First-principles data

Compound & Space group & System & observed & Method & Remark & Result \\
\hline
InB5N4P2 & #38 & at 4.5 GPa & - & PBE+D3(BJ) & - & average DOS within approximately ±0.4 eV of the Fermi level 0.074 states/eV per atom \\
Ru3Ni5Ge2Si2 & #156 & - & - & GGA-PBEsol & - & average DOS within approximately ±0.4 eV of the Fermi level 0.629 states/eV per atom \\
In2Al4NSb5 & P3m1 & at 4.5 GPa & - & GGA-PBEsol & - & average DOS within approximately ±0.4 eV of the Fermi level 0.165 states/eV per atom \\
YSc4AlN6 & #99 & (001) biaxial strain, ε = -1% & - & GGA-PBEsol & doubtful: the average over energy may be far from the value at the Fermi level itself, and can even change the other way & average DOS within approximately ±0.4 eV of the Fermi level 0.036 states/eV per atom \\
Sn4C9Si3 & P3m1 & at 2 GPa & - & rVV10 & - & average DOS within approximately ±0.4 eV of the Fermi level 0.163 states/eV per atom \\
C14 HfAl2 & - & (0001) in-plane biaxial strain of +1.6%, no out-of-plane cell relaxation & - & GGA-PBE & - & average DOS within approximately ±0.4 eV of the Fermi level 0.387 states/eV per atom; strain energy per atom 7.808 meV atom⁻¹; mean biaxial stress (tension positive) 4.448 GPa \\
LiPbTiH6 & #129 & - & - & AM05 & - & average DOS within approximately ±0.4 eV of the Fermi level 0.329 states/eV per atom; spin polarization near E_F 60.76 %; highest spin magnetic moment among all atomic sites 0.563 μB \\
Ti3W2Si3 & #193 & - & - & GGA-PBE & - & average DOS within approximately ±0.4 eV of the Fermi level 0.690 states/eV per atom \\
WAl4 & #8 & - & - & GGA-PBE & - & average DOS within approximately ±0.4 eV of the Fermi level 0.279 states/eV per atom \\
TaWMoAs3 & #187 & with the lattice vectors of TaWMoP3 & - & GGA-PBE & - & average DOS within approximately ±0.4 eV of the Fermi level 0.402 states/eV per atom \\
TiVO4 & I-4m2 & started as Pmn21 & - & r²SCAN & - & average DOS within approximately ±0.4 eV of the Fermi level 0.409 states/eV per atom; spin polarization near E_F 97.92 %; highest spin magnetic moment among all atomic sites 1.019 μB \\
MgCuW2O8 & #3 & - & - & GGA-PBE & - & average DOS within approximately ±0.4 eV of the Fermi level 0.212 states/eV per atom; spin polarization near E_F -82.56 %; highest spin magnetic moment among all atomic sites 0.623 μB \\
W2V2Se3Te5 & #156 & - & - & rev-vdW-DF2 & - & average DOS within approximately ±0.4 eV of the Fermi level 0.396 states/eV per atom; spin polarization near E_F -22.01 %; highest spin magnetic moment among all atomic sites 0.810 μB \\
Ti2CdSi & #74 & - & - & GGA-PBE & - & average DOS within approximately ±0.4 eV of the Fermi level 0.826 states/eV per atom \\
NbMo2ReS8 & P-6m2 & -2.25% biaxial strain in the (0001) plane & - & PBE+D3(BJ) & - & average DOS within approximately ±0.4 eV of the Fermi level 0.408 states/eV per atom; highest spin magnetic moment among all atomic sites 0.009 μB; strain energy per atom 13.03 meV atom⁻¹; mean biaxial stress (tension positive) -4.740 GPa \\
W5N6 & P63/mcm & - & - & rev-vdW-DF2 & - & average DOS within approximately ±0.4 eV of the Fermi level 0.150 states/eV per atom \\
HgCr2S4 & Fd-3m & - & ordered moment 2.71 μB (for Cr, 4.2 K) & GGA-PBEsol & - & average DOS within approximately ±0.4 eV of the Fermi level 0.090 states/eV per atom; spin polarization near E_F 37.40 %; highest spin magnetic moment among all atomic sites 2.858 μB \\
Th3Tl5 & #63 & - & - & GGA-PBEsol & - & average DOS within approximately ±0.4 eV of the Fermi level 0.616 states/eV per atom \\
TiVMo2N4 & #187 & [11-20]–[0001] shear strain: +0.75% & - & GGA-PBEsol & - & average DOS within approximately ±0.4 eV of the Fermi level 0.377 states/eV per atom; strain energy per atom 0.345 meV atom⁻¹; shearing stress (τ) 1.570 GPa \\
LiNbSe3 & C2/c & - & - & r²SCAN & - & average DOS within approximately ±0.4 eV of the Fermi level 0.201 states/eV per atom; configurational energy (C2/m ordering taken as zero) 44.50 meV atom⁻¹ \\
HfZrMoN3 & #164 & - & - & GGA-PBEsol & - & average DOS within approximately ±0.4 eV of the Fermi level 0.467 states/eV per atom \\
Sn3C2Ge & P3m1 & -2.4% biaxial strain in the (0001) plane & - & revPBE+D3(BJ) & doubtful & average DOS within approximately ±0.4 eV of the Fermi level 0.205 states/eV per atom; strain energy per atom 12.35 meV atom⁻¹ \\
Re4S3Te5 & P3m1 & - & - & WC & - & average DOS within approximately ±0.4 eV of the Fermi level 0.835 states/eV per atom \\
Mo3ReSe8 & #25 & - & - & rev-vdW-DF2 & - & average DOS within approximately ±0.4 eV of the Fermi level 0.242 states/eV per atom \\
Mo3ReS8 & #25 & (010) biaxial strain, ε = -0.8% & - & r2SCAN+D3(BJ) & - & average DOS within approximately ±0.4 eV of the Fermi level 0.239 states/eV per atom; strain energy per atom 1.670 meV atom⁻¹; mean biaxial stress (tension positive) -1.864 GPa \\
Co8GeSi7 & #8 & - & - & LDA & - & average DOS within approximately ±0.4 eV of the Fermi level 0.595 states/eV per atom; spin polarization near E_F -0.95 %; highest spin magnetic moment among all atomic sites 0.041 μB \\
CsLaP2O7 & #123 & - & - & GGA-PBE & - & average DOS within approximately ±0.4 eV of the Fermi level 0.072 states/eV per atom \\
Fe13Mn3 & #123 & (001) biaxial strain, ε = +0.75% & - & GGA-PBEsol & - & average DOS within approximately ±0.4 eV of the Fermi level 1.118 states/eV per atom; spin polarization near E_F 42.05 %; highest spin magnetic moment among all atomic sites 2.228 μB; strain energy per atom 1.074 meV atom⁻¹; mean biaxial stress (tension positive) 2.302 GPa \\
Ge2BiSb3Se8 & Cm & - & - & rev-vdW-DF2 & - & average DOS within approximately ±0.4 eV of the Fermi level 0.349 states/eV per atom \\
Ru2CoNiSi8 & P2/m & - & - & r2SCAN+rVV10 & - & average DOS within approximately ±0.4 eV of the Fermi level 0.344 states/eV per atom \\
TaMo2ReS8 & P2/m & at 4.5 GPa & - & r2SCAN+D3(BJ) & - & average DOS within approximately ±0.4 eV of the Fermi level 0.482 states/eV per atom \\
NbSeS & P-3m1 & on the lattice of MoSeS & - & r2SCAN+D3(BJ) & - & average DOS within approximately ±0.4 eV of the Fermi level 0.708 states/eV per atom \\